First-principles data

* WO3 (space group Pm-3m), +1.6% uniaxial strain along [001]: DFT-PBEsol strain energy 6.481 meV atom⁻¹, uniaxial stress (tension positive) 9.548 GPa
* ordered Ge0.25Si0.75O2 (space group Cmmm, #65), +1% (001) biaxial strain: rigid-ion Morse (force field) strain energy 2.218 meV atom⁻¹, half-trace of the in-plane stress tensor (compression negative) 3.997 GPa